Simulation summary

Cs2CrBr4 (Cmce, no. 64) was studied in PBE, where its net moment equals 0.57 μB/atom.
Within r²SCANh, SrCo2ThO6 (P1, no. 1) is found to have a net moment of 0.00 μB/atom.